{"compound": "SiF2I2 adsorbed on Ni-terminated δ-Ni2Si(100) (axes b < a < c)", "method": "rev-vdW-DF2", "shortest bond from adsorbate I to surface Ni [Å]": 2.53, "F-Si bond length within the adsorbate [Å]": 1.59, "Si-I bond length within the adsorbate [Å]": 2.47}